First-principles data

crystal, space group, case, method, remark, formation energy [eV]
Sr2Pt3AgAl4, "P-4m2, #115", "neutral strontium vacancy (V(Sr)), 30-atom cell, μi = μi(pure element)", r2SCAN+SOC, doubtful: it includes the strain energy of another functional's geometry, 3.19
Cu3Ga3Se2Te4, "Cc, #9", "neutral tellurium vacancy (V(Te)) (site 4 of 4), 24-atom cell, μi = μi(pure element)", r2SCAN+rVV10, -, 2.49
PtSnS, Pca21, "neutral Xe interstitial, 24-atom cell, from the pure elements", HSE06, doubtful: it includes the strain energy of another functional's geometry, 10.02
In3GaP3Sb, "Amm2, #38", "neutral phosphorus vacancy (V(P)) (next to 1 Ga and 3 In), 32-atom cell, μi = μi(pure element)", r2SCAN+D3(BJ), doubtful: it includes the strain energy of another functional's geometry, 2.91
ordered PtS1.25Te0.75, "Pm, #6", "neutral platinum vacancy (V(Pt)) (site 1 of 4), 24-atom cell, μi = μi(pure element)", HSE06, doubtful: it includes the strain energy of another functional's geometry, 3.57
In6Al2P7Sb, R3m, "neutral P-on-In antisite (site 4 of 6), 48-atom cell, from the pure elements", PBEsol, -, 0.75
Pd6CuBi, "P4/mmm, #123", "neutral antisite copper on the palladium sublattice (Cu(Pd)) (next to 2 Bi, 2 Cu and 8 Pd), 32-atom cell, μi = μi(pure element)", PET-MAD-S 1.6 (machine-learned potential), -, 0.18
MnCr2WO8, "Cmmm, #65", "neutral chromium vacancy (V(Cr)), 24-atom cell, μi = μi(pure element)", AM05, not the ground state; doubtful: it includes the strain energy of another functional's geometry, 4.57
Ga2Al5P4As3, "P1, #1", "neutral aluminum vacancy (V(Al)) (site 5 of 5), 28-atom cell, μi = μi(pure element)", PBEsol, -, 4.86
Cs2Li2ZrSe4, "C222, #21", "neutral cesium vacancy (V(Cs)), 36-atom cell, μi = μi(pure element)", optB88-vdW, doubtful: it includes the strain energy of another functional's geometry, 3.69
Ti4Pt3NiGe4, "Amm2, #38", "neutral germanium vacancy (V(Ge)) (next to 4 Pt), 24-atom cell, μi = μi(pure element)", HSE06, doubtful: it includes the strain energy of another functional's geometry, 4.14
WMoSiGe3, "Cm, #8", "neutral tungsten vacancy (V(W)), 36-atom cell, μi = μi(pure element)", r2SCAN, -, 1.93